{"formula": "amorphous In-Ga mixed oxide with a molar In-to-Ga ratio of 2:1", "case": "In atom (bonded to 6 O; 3.37 Å from the defect) at an O vacancy (charge +2; the missing O was bonded to 2 In and 1 Ga; nearest metals Ga at 2.0 Å, In at 2.0 Å, In at 2.5 Å, In at 3.4 Å and In at 3.4 Å)", "xc": "LAK on r²SCAN geometries", "remark": "such values missed their lab check, which had only other elements; a learned potential made the glass", "quadrupole coupling constant C_Q of ¹¹⁵In [MHz]": 107}